crystal, system, theory, remark, "difference of the Ge 2p binding energy from that of gaseous GeH4 (the solid's counted from the valence band maximum of Ge, and the gas's from the vacuum level) [eV]"
GeO2 on (110)-oriented Ge, mean line of the regular Ge atoms inside the amorphous GeO2 in a stack, HSE06 ΔSCF, one small model of the interface; includes this model's interface dipole, -5.31
pseudomorphic Ge on Si(001), mean line of the regular Ge atoms inside the Ge in a stack, PBEsol ΔSCF on HSE06 geometries, one small model of the interface, -6.96